Computed values

[r2SCAN] orthorhombic ordered Ba0.5Sr0.25Ca0.25 (Pmmm): volume per atom = 57.8 Å³ per atom
[r²SCAN+rVV10] Y2ScIn3Se6 (C2/m): volume per atom = 27.0 Å³ per atom
[r2SCAN] Sr2NiPd4Ga3 (P-4m2): volume per atom = 19.3 Å³ per atom
[r2SCAN] MnCoIr6 (P4/mmm): volume per atom = 13.7 Å³ per atom
[r2SCAN] orthorhombic La3Zn4Ga4 (Immm): volume per atom = 21.8 Å³ per atom
[r2SCAN] tetragonal Sc5CoRh4 (P4/mmm): volume per atom = 16.3 Å³ per atom
[r²SCAN+rVV10] tetragonal ordered YSb0.8As0.2 (I4/mmm): volume per atom = 28.6 Å³ per atom
[r2SCAN] hexagonal Y7Pd3 (P6_3mc): volume per atom = 27.1 Å³ per atom
[r²SCAN+rVV10] orthorhombic CsRb2CuO2 (Pnnm): volume per atom = 23.9 Å³ per atom
[r2SCAN] rhombohedral SrPdF6 (R-3): volume per atom = 12.7 Å³ per atom
[r2SCAN] monoclinic Pd3Sn2Te2 (P2_1/c): volume per atom = 22.7 Å³ per atom
[r2SCAN] monoclinic SrCo3P2 (C2/m): volume per atom = 14.7 Å³ per atom
[r2SCAN] Rh7Al (Fm-3m): volume per atom = 13.7 Å³ per atom
[r2SCAN] tetragonal BaIrSi3 (I4mm): volume per atom = 19.4 Å³ per atom
[r2SCAN] rhombohedral Sc8CSe3S4 (R-3m): volume per atom = 18.1 Å³ per atom
[r²SCAN+rVV10] rhombohedral Sr4N2I (R-3m): volume per atom = 28.0 Å³ per atom